DFT results

Crystal, Space group, Functional, Néel point [K], MFA critical temperature Tc [K], Asymptotic Curie temperature [K], Magnon bandwidth [meV], Maximum magnon velocity [km/s], min. magnon speed [km/s]
Ba2CaCu2ZnO6, P4/mmm, DFT-r2SCAN, 210, 379, -323, 545, 150, 5.2
FePO4·H2O, No. 15, r2SCAN+U, 33, 63, -107, 8.8, 4.0, 1.0
PbBiFeTiO6, No. 44, r2SCAN+U, 30, 42, -57, 5.0, 3.5, 1.4
KMnScTe3, No. 63, DFT-r2SCAN, 137, 270, -336, 33, 21, 0.39